Computed values

A W dopant on a C site in silicon carbodiimide nitride (Si2CN4) in Aea2 was studied in HSE06 (remark: spin-orbit coupling matters here, and is left out; less sure for a partly filled d or f shell; a charge may not be stable; the carriers may be the host's own; the host's gap may be too narrow), where its transition level ε(4−/3−) measured from the VBM equals 5.68 eV and its transition level ε(4−/3−) measured down from the CBM equals 0.10 eV.
Na on C's site in C in Fd-3m (net spin 0 μB at charge +1 and 1 μB at charge 0, in a metastable form at charge 0) was studied in HISS (remark: the spin is unsure; may be a broken-symmetry spin state; this method missed its lab check), where its transition level ε(0/+) measured from the VBM equals 2.15 eV and its transition level ε(0/+) measured down from the CBM equals 3.87 eV.
Within r²SCAN, Cd on Ga's site next to a vacancy of N in wurtzite GaN in P63mc (in its lowest form at each charge) (remark: not checked against measurements) is found to have a transition level ε(0/2+) measured from the VBM of 0.06 eV, a d(E_T − E_V)/dp, +2/0 level of -38 meV/GPa and a pressure coefficient of E_C − ε(+2/0) of 74 meV/GPa.
Within r²SCAN, a defect pair of a F dopant on an O site and H at an interstitial site in zinc(II) oxide (ZnO) (net magnetization 1 μB (q = +1), 0 μB (q = 0)) (remark: one charge is never the lowest (negative U); the pair isn't bound at some charges; this method missed its lab check) is found to have a transition level ε(0/+) measured from the VBM of 0.35 eV and a transition level ε(0/+) measured down from the CBM of 0.91 eV.
A Cr dopant on a B site in cubic boron arsenide (net magnetization 3 μB (q = 0), 4 μB (q = -1)) was studied in HSE06, where its transition level ε(−/0) measured from the VBM equals 1.12 eV and its transition level ε(−/0) measured down from the CBM equals 0.70 eV.
A defect pair of a Be dopant on an Al site and a Be dopant on an Al site in aluminum arsenide (AlAs) (lowest formation energy configuration for each q) was studied in HSE06 (remark: the pair may not be bound; not checked against measurements), where its transition level ε(2−/−) measured from the VBM equals 0.42 eV, its d(E_T − E_V)/dp, -1/-2 level equals -3 meV/GPa and its pressure coefficient of E_C − ε(-1/-2) equals -19 meV/GPa.
Within DD-r2SCAN, a defect pair of a F dopant on an O site and a Si antisite on the Hf site in hafnon (hafnium orthosilicate) (lowest formation energy configuration for each q) (remark: not checked against measurements) is found to have a transition level ε(0/+) measured from the VBM of 5.43 eV, a d(E_T − E_V)/dp, +1/0 level of 54 meV/GPa and a pressure coefficient of E_C − ε(+1/0) of -29 meV/GPa.
A defect pair of a substitutional C impurity and Cr at an interstitial site in silicon (Si) (M_tot = 5 μ_B at q = +1, M_tot = 4 μ_B at q = 0, metastable state at q = +1) was studied in HISS (remark: the pair isn't bound at some charges; a lower electronic state isn't ruled out; this method missed its lab check), where its transition level ε(0/+) measured from the VBM equals 0.63 eV and its transition level ε(0/+) measured down from the CBM equals 0.79 eV.
An Ag dopant on a Ti site in rhombohedral BTO was studied in G₀W₀@r2SCAN + r2SCAN relaxation energies (remark: less sure for a partly filled d or f shell; a charge may not be stable; the host's gap is unsure; not converged with the cell's size; not checked against measurements), where its transition level ε(0/+) measured from the VBM equals 0.84 eV.
A defect pair of a S dopant on an As site and the In vacancy in CuAu-I ordered In0.5Ga0.5As (ordered alloy, lowest-energy configuration for each charge state) was studied in r²SCAN (remark: the spin is unsure; one charge would lose its carrier to a band; not checked against measurements), where its transition level ε(−/0) measured from the VBM equals 0.00 eV, its d(E_T − E_V)/dp, 0/-1 level equals -26 meV/GPa and its pressure coefficient of E_C − ε(0/-1) equals 122 meV/GPa.
A defect pair of F at an interstitial site and F at an interstitial site in IGZO (InGaZnO4) in P2/m (ordered cation arrangement, net magnetization 1 μB (q = -1), 0 μB (q = -2), local-minimum rather than ground-state structure for q = -2) was studied in DD-r2SCAN (remark: one charge is never the lowest (negative U)), where its transition level ε(2−/−) measured from the VBM equals 2.48 eV and its transition level ε(2−/−) measured down from the CBM equals 1.60 eV.
Within r²SCAN, an additional gold atom in the amorphous InGaZnO4 matrix (mean over the most stable site of each cell) (remark: not checked against measurements; a learned potential made the glass) is found to have a transition level ε(+/3+) measured from the VBM of 0.22 eV.
A Sc dopant on an Al site in Al7BN8 in Cm (ordered alloy, Wyckoff position 4b, coordinated by 4 N at an average distance of 1.90 Å) was studied in r2SCAN with HSE06 band edges (remark: less sure for a partly filled d or f shell; a charge may not be stable; the carriers may be the host's own; the host's gap may be too narrow), where its transition level ε(2−/−) measured from the VBM equals 4.88 eV and its transition level ε(2−/−) measured down from the CBM equals 0.21 eV.
A defect pair of a W dopant on a Hf site and H at an interstitial site in ordered Hf0.5Zr0.5O2 in Pc (M_tot = 1 μ_B at q = -2, M_tot = 0 μ_B at q = -3, metastable state at q = -2) was studied in r²SCAN (remark: this method missed its lab check), where its transition level ε(3−/2−) measured from the VBM equals 4.00 eV and its transition level ε(3−/2−) measured down from the CBM equals 0.46 eV.
Fe on Zr's site in free-standing monolayer 1T-ZrS2 was studied in rev-vdW-DF2 (remark: such values missed their lab check), where its transition level ε(+/2+) measured from the VBM equals -0.62 eV, its transition level ε(+/2+) measured down from the CBM equals 1.76 eV, its ε(+2/+1) vs. vacuum equals -7.22 eV, its transition level ε(2−/−) measured from the VBM equals 1.34 eV, its transition level ε(2−/−) measured down from the CBM equals -0.20 eV and its ε(-1/-2) vs. vacuum equals -5.25 eV.
Within r2SCAN+rVV10 with HSE06 band edges, Au at an interstitial site in stibnite antimony sulfide in Pnma (remark: a lower state may be missing; spin-orbit coupling matters here, and is left out; less sure for a partly filled d or f shell) is found to have a transition level ε(−/+) measured from the VBM of 1.21 eV and a transition level ε(−/+) measured down from the CBM of 0.61 eV.